Calculated properties

zinc-blende ZnSe (space group F-43m), vacancy of Zn, net spin 1 μB at charge +1 and 0 μB at charge 0 by r²SCAN (remark: the same atoms are lower as another defect; the spin is unsure; one charge would lose its carrier to a band; depends on the cell's size; such barriers missed their lab check, and real ones can be far lower) → classical barrier for hole capture at charge state 0 (configuration-coordinate diagram) 0.05 eV, non-radiative hole-capture barrier by Marcus theory, starting from charge state 0 0.04 eV
ZnInGaO₄ (space group R3m), Ba incorporated on the Zn sublattice by DD-RSH-CAM (remark: a further charge may be stable) → highest stable charge state 1 e